Relaxed structures from a DFT study of Be on In's site at the perfect screw dislocation in InP (F-43m)

They can include metastable forms and reference structures, such as a clean host or a free molecule. Learned potentials proposed many of the starting structures, and made any amorphous part.

The defect in the dipole's cell (BeIn287P288, charge -1), relaxed in r2SCAN:
576
Lattice="22.1075 -20.4519 2.0873 21.4886 20.4519 -2.0897 0 0 16.707" pbc="T T T"
In 31.327 10.628 -1.028
P 14.398 9.728 -0.796
P 28.898 9.841 -0.8
In 14.392 7.172 -0.704
P 26.496 6.426 -0.606
P 21.647 9.808 -0.567
In 16.8 10.612 -0.64
In 24.058 10.678 -0.612
P 16.791 13.171 -0.613
In 26.459 14.107 -0.638
P 19.251 6.38 -0.54
In 21.66 7.251 -0.52
P 24.047 13.237 -0.539
In 19.199 14.033 -0.51
In 19.284 3.827 -0.38
P 19.176 16.585 -0.347
In 21.574 17.467 -0.325
In 42.338 0.417 0.015
P 21.474 20.012 -0.032
In 6.015 0.496 0.109
In 31.283 0.554 0.143
P 26.758 -3.798 0.411
In 14.7 -3.077 0.412
P 5.915 3.036 0.416
In 37.405 3.738 0.441
In 29.175 -2.922 0.513
P 35.013 2.812 0.606
P 12.348 -4.051 0.737
In 8.324 3.85 0.678
In 12.286 -6.571 0.818
P 8.328 6.417 0.783
P 31.632 -7.212 0.861
In 32.568 7.194 0.897
P 10.749 9.78 1.019
P 32.556 9.765 1.019
In 10.746 7.216 1.131
P 9.84 -7.26 1.181
In 34.027 -6.349 1.232
P 30.122 6.488 1.244
In 13.171 10.598 1.249
P 33.988 -3.758 1.325
In 30.142 3.953 1.313
In 27.696 10.695 1.321
P 13.232 2.891 1.38
P 15.616 6.342 1.421
P 27.696 13.26 1.412
P 11.149 -0.615 1.521
In 18.024 7.215 1.53
In 25.287 7.279 1.488
P 18.013 9.774 1.467
P 25.28 9.838 1.463
In 20.424 10.64 1.522
In 15.576 14.016 1.472
P 4.939 -3.785 1.645
In 36.43 -3.013 1.634
In 7.338 -2.881 1.565
P 27.751 3.017 1.627
In 15.629 3.782 1.584
P 22.877 6.406 1.573
P 20.409 13.196 1.578
In 22.817 14.067 1.569
P 20.498 2.967 1.739
In 22.901 3.849 1.731
P 22.78 16.621 1.748
P 36.244 -0.472 1.956
In 13.459 0.382 2.004
In 27.721 0.455 1.982
P 18.206 -0.467 2.112
P 25.344 -0.415 2.065
In 20.6 0.422 2.061
In 38.679 0.383 2.088
In 2.366 0.454 2.082
P 7.23 -0.358 2.176
P 20.799 -17.486 2.401
In 23.198 -16.602 2.411
P 23.104 -3.836 2.39
In 18.285 -3.018 2.385
In 25.508 -2.951 2.447
P 15.886 -3.898 2.525
P 38.646 2.924 2.501
In 4.713 3.875 2.522
P 23.178 -14.046 2.563
In 18.322 -13.267 2.604
In 25.585 -13.176 2.644
In 20.732 -9.827 2.614
P 20.727 -7.268 2.558
In 23.134 -6.39 2.567
P 15.915 -14.143 2.708
P 18.325 -10.704 2.667
P 25.588 -10.615 2.671
P 28.005 -7.178 2.722
In 15.894 -6.455 2.664
P 30.466 -3.754 2.712
In 11.037 -3.024 2.697
In 27.996 -9.737 2.813
P 9.551 3.123 2.839
In 33.797 3.753 2.8
In 13.487 -9.871 2.881
P 13.49 -7.312 2.92
In 30.428 -6.324 2.908
P 33.786 6.327 2.944
In 9.48 0.586 3.088
In 31.305 0.574 3.108
In 31.338 10.652 3.146
P 35.281 -7.299 3.298
In 8.629 -6.34 3.314
P 11.983 6.349 3.272
P 31.361 3.111 3.376
In 11.987 3.777 3.392
In 28.914 7.285 3.379
P 14.38 9.768 3.386
P 28.911 9.846 3.387
P 8.664 -3.763 3.514
In 32.845 -3.006 3.526
In 14.393 7.205 3.477
In 16.793 10.622 3.544
In 26.458 14.096 3.53
P 19.243 6.362 3.634
P 26.501 6.436 3.571
P 21.645 9.797 3.606
In 24.056 10.668 3.564
P 16.778 13.182 3.582
P 24.048 13.226 3.633
P 37.668 -3.883 3.704
P 16.855 2.92 3.72
In 26.529 3.878 3.701
In 21.652 7.239 3.654
In 19.189 14.043 3.673
In 40.068 -3.011 3.841
In 3.694 -2.949 3.78
P 24.124 3.005 3.831
In 19.265 3.804 3.799
P 19.152 16.597 3.845
In 21.553 17.476 3.863
P 39.982 -0.464 4.119
P 29.051 -0.354 4.055
In 16.9 0.382 4.137
In 24.197 0.459 4.146
P 14.46 -0.489 4.249
P 3.519 -0.415 4.166
P 21.816 -0.44 4.163
In 35.263 0.376 4.238
In 42.374 0.418 4.167
P 21.436 20.021 4.179
In 5.894 0.453 4.251
P 24.42 -17.451 4.481
In 19.563 -16.653 4.513
P 19.502 -3.873 4.482
In 21.901 -2.987 4.461
In 19.521 -6.428 4.645
P 26.745 -3.782 4.583
In 14.635 -3.036 4.587
P 5.939 3.017 4.596
In 37.428 3.772 4.645
P 19.55 -14.093 4.677
P 26.8 -14.021 4.738
In 21.956 -13.214 4.658
P 21.955 -10.653 4.704
In 24.364 -9.778 4.746
P 17.118 -7.305 4.738
P 24.361 -7.218 4.675
In 29.147 -2.874 4.666
P 32.952 -0.61 4.717
In 14.712 -13.292 4.832
In 17.118 -9.863 4.77
In 26.772 -6.34 4.776
P 35.03 2.89 4.831
In 29.207 -13.168 4.925
P 14.715 -10.734 4.927
P 29.208 -10.613 4.919
P 12.195 -3.783 4.887
In 8.322 3.963 4.901
P 31.635 -7.246 5.04
In 12.232 -6.379 4.986
P 8.314 6.497 4.974
In 32.552 7.199 5.083
In 31.629 -9.803 5.154
P 10.751 9.795 5.201
P 32.55 9.768 5.195
In 10.752 7.234 5.307
P 9.835 -7.228 5.361
In 34.084 -6.555 5.405
P 30.132 6.407 5.433
P 34.146 -4.042 5.486
In 30.14 3.836 5.539
In 13.172 10.605 5.469
In 27.685 10.697 5.495
P 13.213 2.827 5.591
P 15.608 6.317 5.591
P 18.015 9.761 5.636
P 25.275 9.83 5.64
P 27.678 13.253 5.593
In 7.363 -2.928 5.715
P 22.873 6.407 5.749
In 18.018 7.2 5.704
In 25.283 7.27 5.667
In 20.425 10.636 5.694
P 20.419 13.194 5.746
In 15.571 14.025 5.68
In 22.827 14.07 5.739
P 4.949 -3.801 5.812
In 36.495 -3.062 5.831
P 27.724 3.036 5.808
In 15.615 3.751 5.769
P 20.502 2.968 5.911
In 22.905 3.851 5.902
P 22.801 16.626 5.911
In 9.456 0.549 6.041
In 27.842 0.497 6.126
P 18.202 -0.478 6.21
P 36.545 -0.527 6.228
P 25.434 -0.393 6.245
In 20.588 0.42 6.203
P 7.117 -0.42 6.3
In 38.883 0.39 6.289
In 2.346 0.453 6.302
In 13.355 0.343 6.435
In 18.271 -3.024 6.544
P 20.8 -17.488 6.574
In 23.197 -16.607 6.582
P 23.123 -3.824 6.579
In 25.528 -2.932 6.636
P 23.181 -14.05 6.738
P 20.736 -7.258 6.743
In 23.145 -6.38 6.749
P 15.874 -3.911 6.658
P 38.684 2.924 6.678
In 4.707 3.875 6.674
In 18.334 -13.251 6.786
In 25.586 -13.176 6.821
P 25.583 -10.619 6.846
In 20.74 -9.817 6.795
In 15.891 -6.467 6.824
P 15.928 -14.119 6.902
P 18.333 -10.691 6.853
P 27.99 -7.202 6.892
P 30.412 -3.792 6.853
In 13.482 -9.873 7.02
In 27.995 -9.76 6.985
P 13.478 -7.312 7.017
P 32.966 -0.61 6.985
P 9.541 2.985 6.968
In 33.749 3.761 7.026
In 30.406 -6.347 7.071
In 11.042 -3.133 7.129
P 33.771 6.334 7.13
In 31.329 10.625 7.333
P 11.969 6.341 7.443
In 8.609 -6.364 7.507
In 32.843 -3.119 7.452
In 11.939 3.775 7.543
In 28.904 7.287 7.527
P 35.274 -7.293 7.562
P 11.15 -0.616 7.611
P 31.349 2.977 7.605
P 14.399 9.723 7.559
P 28.899 9.841 7.555
P 8.614 -3.802 7.728
P 26.498 6.426 7.749
In 14.392 7.169 7.65
In 16.803 10.601 7.718
In 24.06 10.677 7.74
In 26.461 14.107 7.714
P 19.252 6.379 7.812
In 21.661 7.25 7.832
P 21.648 9.807 7.784
P 16.801 13.155 7.753
P 24.049 13.236 7.813
In 19.204 14.031 7.845
In 3.714 -2.937 7.946
P 16.887 2.935 7.901
In 26.522 3.868 7.908
P 37.644 -3.875 7.96
In 40.043 -3.007 8.046
P 24.114 3.003 8.009
In 19.285 3.826 7.973
P 19.182 16.581 8.009
In 21.576 17.464 8.03
P 3.614 -0.398 8.339
P 21.787 -0.431 8.331
P 28.941 -0.409 8.288
In 35.17 0.303 8.272
In 17.103 0.406 8.309
In 24.189 0.454 8.295
P 21.487 20.009 8.332
P 14.771 -0.535 8.401
P 39.938 -0.472 8.42
In 42.327 0.413 8.399
In 6.015 0.496 8.462
In 21.884 -2.979 8.632
In 31.29 0.545 8.57
P 24.411 -17.448 8.661
In 19.585 -16.637 8.695
P 19.481 -3.864 8.655
In 21.966 -13.21 8.834
In 19.509 -6.421 8.821
P 26.763 -3.795 8.766
In 14.7 -3.077 8.766
P 5.915 3.036 8.77
In 37.411 3.738 8.809
P 19.562 -14.083 8.855
P 26.803 -14.018 8.917
P 21.961 -10.652 8.882
In 24.369 -9.779 8.925
P 17.101 -7.293 8.918
P 24.366 -7.222 8.854
In 29.182 -2.914 8.878
In 14.697 -13.271 9.018
In 17.105 -9.855 8.95
In 26.777 -6.348 8.954
P 35.015 2.825 8.979
In 8.323 3.85 9.032
In 29.205 -13.142 9.135
P 14.69 -10.702 9.105
P 29.214 -10.587 9.108
P 12.348 -4.052 9.091
P 8.328 6.417 9.136
P 31.635 -7.207 9.215
In 12.287 -6.572 9.173
In 31.64 -9.773 9.336
In 32.571 7.192 9.285
P 10.749 9.782 9.372
P 32.558 9.765 9.386
P 9.841 -7.263 9.537
In 10.745 7.217 9.484
In 34.032 -6.348 9.592
P 30.121 6.49 9.603
In 13.173 10.598 9.604
P 34 -3.763 9.687
P 13.231 2.89 9.733
In 30.142 3.955 9.675
In 27.696 10.695 9.676
P 15.616 6.34 9.775
In 25.287 7.279 9.842
P 18.017 9.767 9.823
P 25.28 9.839 9.816
P 27.696 13.261 9.766
In 15.577 14.023 9.823
In 7.34 -2.881 9.917
P 11.15 -0.616 9.874
In 15.629 3.781 9.938
P 22.877 6.407 9.926
In 18.026 7.209 9.884
In 20.426 10.637 9.875
P 20.415 13.192 9.931
In 22.821 14.065 9.922
P 4.941 -3.785 9.996
In 36.414 -2.925 10.036
P 27.753 3.017 9.986
P 20.498 2.968 10.092
In 22.901 3.85 10.084
P 22.787 16.618 10.1
P 25.366 -0.41 10.428
In 13.459 0.381 10.357
In 20.599 0.423 10.415
In 2.373 0.456 10.437
In 27.751 0.455 10.354
P 18.206 -0.466 10.466
P 7.234 -0.359 10.527
In 38.562 0.363 10.499
P 36.097 -0.425 10.587
P 23.108 -3.833 10.745
In 18.285 -3.017 10.739
P 20.798 -17.488 10.762
In 23.197 -16.602 10.768
In 25.513 -2.948 10.802
P 23.179 -14.045 10.92
P 20.73 -7.266 10.912
In 23.137 -6.388 10.921
P 15.885 -3.897 10.88
P 38.636 2.912 10.867
In 4.713 3.877 10.875
In 18.325 -13.267 10.961
In 25.586 -13.172 10.998
P 18.327 -10.704 11.022
P 25.593 -10.61 11.025
In 20.734 -9.826 10.968
In 15.894 -6.455 11.02
P 15.918 -14.144 11.065
P 28.019 -7.165 11.075
P 30.502 -3.721 11.068
In 11.037 -3.024 11.051
In 13.488 -9.87 11.241
In 28.002 -9.726 11.167
P 9.552 3.124 11.192
In 33.831 3.689 11.224
P 13.49 -7.312 11.276
In 30.443 -6.295 11.26
P 33.796 6.282 11.314
In 9.482 0.587 11.441
In 31.388 0.572 11.521
In 31.336 10.654 11.507
P 11.984 6.349 11.624
P 35.285 -7.301 11.654
In 8.629 -6.34 11.669
P 31.361 3.116 11.734
In 11.988 3.778 11.745
In 28.912 7.286 11.736
P 14.381 9.768 11.74
P 28.909 9.847 11.743
In 14.393 7.205 11.83
P 8.663 -3.763 11.868
In 32.894 -2.914 11.873
P 26.499 6.437 11.926
In 16.795 10.619 11.896
In 24.056 10.668 11.918
P 16.784 13.177 11.927
In 26.458 14.096 11.885
P 19.243 6.361 11.99
In 21.652 7.239 12.007
P 21.645 9.797 11.961
P 24.049 13.226 11.988
In 19.193 14.041 12.023
P 37.674 -3.883 12.055
In 3.698 -2.95 12.132
P 16.855 2.92 12.074
In 26.527 3.879 12.056
In 40.068 -3.008 12.193
P 24.122 3.006 12.185
In 19.264 3.803 12.153
P 19.161 16.594 12.191
In 21.56 17.474 12.213
P 29.104 -0.348 12.424
P 39.981 -0.464 12.467
P 3.529 -0.415 12.517
P 21.816 -0.441 12.516
In 16.898 0.382 12.49
In 42.367 0.417 12.517
In 24.197 0.459 12.498
P 21.45 20.02 12.517
P 14.458 -0.489 12.603
In 5.901 0.454 12.603
Be 35.219 0.369 12.7
P 24.422 -17.45 12.836
P 19.501 -3.875 12.836
In 21.901 -2.988 12.814
In 19.548 -16.663 12.872
P 26.755 -3.778 12.936
In 14.634 -3.036 12.941
P 5.941 3.018 12.948
P 19.545 -14.101 13.033
In 21.95 -13.217 13.014
P 24.364 -7.217 13.028
In 19.52 -6.43 12.998
In 29.159 -2.872 13.017
P 33.209 -0.504 13.004
In 37.351 3.7 13
P 26.801 -14.019 13.092
P 21.954 -10.656 13.058
In 17.116 -9.869 13.126
In 24.364 -9.778 13.099
P 17.117 -7.309 13.092
In 26.776 -6.337 13.127
In 14.708 -13.304 13.196
P 12.194 -3.782 13.241
P 35.035 2.617 13.163
In 29.208 -13.164 13.278
P 14.714 -10.744 13.283
P 29.21 -10.609 13.271
In 12.232 -6.379 13.342
In 8.324 3.966 13.253
P 8.316 6.499 13.327
P 31.639 -7.239 13.39
In 32.559 7.185 13.436
In 31.63 -9.796 13.505
P 32.551 9.758 13.548
P 10.752 9.798 13.551
P 9.834 -7.226 13.717
In 10.754 7.236 13.659
In 34.084 -6.538 13.751
P 34.157 -4.026 13.819
P 30.133 6.407 13.787
In 13.172 10.611 13.82
In 27.683 10.698 13.85
P 13.214 2.828 13.944
In 30.138 3.835 13.891
P 15.608 6.318 13.945
P 27.677 13.254 13.948
In 25.281 7.271 14.021
P 18.015 9.763 13.991
P 25.273 9.831 13.995
In 20.425 10.636 14.048
In 15.568 14.037 14.006
In 36.48 -2.966 14.133
In 7.363 -2.926 14.069
In 15.615 3.752 14.123
P 22.871 6.407 14.103
In 18.018 7.202 14.058
P 20.418 13.194 14.101
In 22.826 14.07 14.094
P 4.95 -3.801 14.167
P 27.722 3.034 14.161
P 36.447 -0.414 14.302
P 20.499 2.968 14.265
In 22.902 3.852 14.254
P 22.801 16.626 14.266
In 9.458 0.551 14.395
In 27.846 0.494 14.471
P 18.198 -0.48 14.562
P 25.435 -0.395 14.594
In 20.583 0.419 14.553
In 38.81 0.389 14.599
P 7.118 -0.418 14.655
In 2.356 0.454 14.65
In 13.355 0.344 14.789
P 20.798 -17.489 14.928
In 23.194 -16.608 14.936
P 23.122 -3.827 14.931
In 18.269 -3.025 14.897
P 15.873 -3.913 15.011
In 25.527 -2.934 14.985
P 38.676 2.924 15.027
In 4.709 3.875 15.026
P 23.18 -14.05 15.092
In 18.31 -13.279 15.139
In 20.731 -9.828 15.148
P 20.733 -7.266 15.096
In 23.142 -6.385 15.101
In 25.586 -13.176 15.175
P 18.324 -10.711 15.206
P 25.583 -10.618 15.199
P 27.993 -7.201 15.245
In 15.889 -6.469 15.177
P 30.421 -3.79 15.205
P 15.908 -14.171 15.256
In 27.996 -9.758 15.338
P 32.976 -0.591 15.262
P 9.542 2.987 15.321
In 33.794 3.694 15.287
In 13.48 -9.877 15.374
P 13.477 -7.316 15.37
In 30.41 -6.346 15.423
In 11.041 -3.132 15.483
P 33.775 6.285 15.467
In 32.855 -3.097 15.772
P 11.969 6.343 15.796
P 35.272 -7.286 15.909
In 8.607 -6.36 15.861
In 11.94 3.777 15.897
In 28.902 7.286 15.877
P 11.15 -0.615 15.965
P 31.368 2.993 15.952
P 8.613 -3.799 16.083
P 37.646 -3.859 16.244
In 3.714 -2.937 16.3
P 16.887 2.935 16.255
In 26.518 3.868 16.258
In 40.05 -3.013 16.386
In 35.185 0.334 16.419
P 24.111 3.002 16.361
P 28.934 -0.416 16.636
In 24.179 0.453 16.638
P 39.949 -0.471 16.701
P 3.614 -0.398 16.693
P 21.779 -0.434 16.68
In 17.103 0.406 16.663
P 14.771 -0.534 16.755
P 24.413 -17.448 17.012
In 19.574 -16.64 17.044
P 19.479 -3.867 17.007
In 21.882 -2.982 16.984
P 19.557 -14.086 17.207
In 21.96 -13.212 17.186
P 21.958 -10.655 17.234
P 24.363 -7.225 17.207
In 19.507 -6.425 17.173
P 26.804 -14.018 17.269
In 17.101 -9.863 17.301
In 24.366 -9.782 17.277
P 17.099 -7.299 17.27
In 26.774 -6.352 17.305
In 14.688 -13.285 17.359
In 29.206 -13.144 17.488
P 14.687 -10.713 17.456
P 29.214 -10.589 17.461
In 31.641 -9.778 17.688
